When C16H9ClF3N3O2 (space group Pc) is calculated with r2SCAN+rVV10, the b-axis hole mass mh,b is 2.1 m_0. We ran DFT-r2SCAN on CoPd4Ag (space group P4/mmm) and found that its mass per unit volume is 11.1 g/cc.